{"compound": "gallium arsenide", "system": "interstitial Ir atom (Irᵢ), charge +2, spin 1/2, about Cs symmetry, nucleus: As with 1 Ir at 2.42 Å and 3 Ga at 2.47 to 2.51 Å, 2.42 Å from the atom with the most spin, mean of 2 alike", "method": "r²SCAN on HSE06 geometries", "remark": "rough, as it's sensitive to the k-mesh; the isotropic part lacks core polarization; in a test radical the isotropic part was over 25% off the all-electron value", "isotropic ⁷⁵As hyperfine coupling a [MHz]": 11.9, "axial ⁷⁵As hyperfine coupling b (A∥ = a + 2b) [MHz]": 14.5}